## a-In–Ga–Zn–O with cation ratio In:Ga:Zn = 5:1:6, O atom (neighbours Ga at 1.81 Å (which has 4 O), Zn at 1.89 Å (4 O), Zn at 1.94 Å (4 O)), quenched, defect-free, sample ID 6, 1 eV broadening applied, energy calibrant: measured ZnO peak
r2SCAN with a full core hole results
remark: such values missed their lab check; a learned potential made the glass
onset of the O K-edge absorption (where the cross-section reaches 0.25 Mb): 532.07 eV
centroid of the O K-edge absorption (over 528 to 548 eV): 538.80 eV
peak energy of the O K-edge absorption (1st of 3 peaks): 535.7 eV
peak energy of the O K-edge absorption (2nd of 3 peaks): 538.0 eV
peak energy of the O K-edge absorption (3rd of 3 peaks): 546.3 eV

## α-cristobalite SiO$_{2}$(101) surface with 4.9 single silanol groups/nm², reaction O-GeCl3* + H2O → O-GeCl2(OH)* + HCl (co-reactant's ligand exchange; following O-H* + GeCl4 → O-GeCl3* + HCl; the grafted Ge is bonded to one O of the surface), calculated in a cell of 1.63 square nanometers
r2SCAN+rVV10 results
zero-point correction to the activation barrier (from the adsorbed state): -0.09 eV
zero-point correction to the transition-state energy (relative to the separated reactants): 0.01 eV
zero-point correction to the adsorption energy before reaction: 0.11 eV
zero-point correction to the reaction energy (from the separated reactants to the separated products): -0.03 eV

## gaseous SeH(NEtMe), name: (ethylmethylamido)hydridoselenium
binary-encounter-Bethe (BEB) theory on G0W0 levels//ωB97X-D3(BJ) results
remark: not checked against measurements
electron-impact ionization rate coefficient (Maxwellian electrons, kT = 2 eV): 6e-16 m³/s
electron-impact ionization rate coefficient (Maxwellian electrons, kT = 3 eV): 4.2e-15 m³/s
electron-impact ionization rate coefficient (Maxwellian electrons, kT = 5 eV): 2.5e-14 m³/s
electron-impact ionization rate coefficient (Maxwellian electrons, kT = 10 eV): 1.2e-13 m³/s

## aqueous HF/H$_{3}$O⁺ cleavage of the Si-H bond in SiF$_{3}$-H, 1 M pre-complexed etchant, +3 explicit H2O, associative route
ωB97M-V/SMD//B3LYP-D4 results
remark: this method missed its lab check
gas-phase electronic part of the Gibbs energy barrier at 25 °C: 87.2 kJ/mol
continuum solvation part of the Gibbs energy barrier at 25 °C: -79.7 kJ/mol
zero-point part of the Gibbs energy barrier at 25 °C: 12.2 kJ/mol
thermal enthalpy part of the Gibbs energy barrier at 25 °C: -0.3 kJ/mol
entropic (-TΔS) part of the Gibbs energy barrier at 25 °C: 52.6 kJ/mol

## bare GaN(10-10), reaction NH3(g) → NH2* + H* (dissociative adsorption; NH2 goes to the B atom and H to the N atom) at two bonded surface atoms (bare B and bare N), cell cross-section 1.32 nm² parallel to the surface
RPBE//r2SCAN+rVV10 results
remark: not checked against measurements; the adsorbed state is at another site
adsorption energy before reaction (negative if bound): -1.12 eV

## a-Si:H with 10 at.% H (H$_{12}$Si$_{108}$ model), reaction Si-Si + HCl → Si-Cl + H-Si of one molecule with one Si-Si bond, at one 2.29 Å bond picked as typical, with the attacked Si bonded to 1 H and 3 Si, and the leaving Si to 4 Si at angles of 103°, 113° and 123° to the bond, in the product
r2SCAN+rVV10 results
remark: a learned potential made the glass; other bonds change too; the attacked bond doesn't fully break
Bader charge of the attacked Si: 0.76 e
Bader charge of the leaving Si: -0.09 e
Bader charge of the molecule's Cl: -0.72 e
Bader charge of the transferred H: -0.74 e

## 1−/2− redox pair of [WOF$_{5}$] in aqueous solution
r2SCAN-D4/SMD//B3LYP-D4 with no outer waters and a literature proton hydration energy results
remark: the same calculation in ωB97M-V/SMD missed its lab check; the method's mean absolute error on like measurements is 0.26 V
standard reduction potential vs SHE: -0.80 V

## monoclinic HfO$_{2}$ [P2$_{1}$/c, monoclinic], N$_\text{i}$–Zr$_\text{Hf}$ pair, charge 0, spin 1/2, about C1 symmetry, nucleus: Hf with 7 O at 2.07 to 2.29 Å and 1 N at 2.21 Å, 2.21 Å from the atom with the most spin
PBEsol on HSE06 geometries results
remark: this charge is never the stable one; the isotropic part lacks core polarization
isotropic ¹⁷⁷Hf hyperfine coupling a: -10.4 MHz
axial ¹⁷⁷Hf hyperfine coupling b (A∥ = a + 2b): -0.20 MHz